DFT results

| crystal | symmetry | method | formation energy [eV per atom] |
|---|---|---|---|
| Cs2AgTlF6 | Fm-3m | r2SCAN+SOC | -2.31 |